DFT results

## tetragonal In2CuAsTe2 [I-4m2]
DFT-HSE06 results
computed band gap E_g: 0.58 eV

## tetragonal CoZn2MnSe4 [P-42m], +1.5% [001] uniaxial strain
DFT-HSE06 results
computed band gap E_g: 1.91 eV

## triclinic AlPOTeSe2 [P1]
DFT (LDA) results
computed band gap E_g: 1.27 eV

## cubic YNaCs2Br6 [Fm-3m], at the lattice parameters of Cs2NaYCl6
DFT-r2SCAN results
computed band gap E_g: 4.66 eV

## CaAg2InS4 [I-42m]
DFT-PBEsol results
computed band gap E_g: 0.00 eV

## cubic ZrGe [Fm-3m]
HISS+SOC results
computed band gap E_g: 0.00 eV
measured: ZrGe (Pnma): band gap 0 eV (metallic, no gap)

## monoclinic AlB3SbAs3 [Pm]
DFT-PBEsol results
computed band gap E_g: 0.42 eV

## In4AlP4As [Imm2], on the lattice of In4AlP4Sb
BEEF-vdW results
computed band gap E_g: 0.53 eV

## rhombohedral Zn5HgS4Te2 [R3]
HISS results
computed band gap E_g: 1.98 eV

## cubic Sr3PBr3 [Pm-3m]
DSH results
computed band gap E_g: 3.09 eV

## wurtzite CdSe [P63mc]
B1WC results
computed band gap E_g: 1.46 eV
measured: band gap 1.73 eV (wurtzite)

## monoclinic SnZn3Mg3O8 [C2/m]
DD-RSH-CAM results
computed band gap E_g: 5.45 eV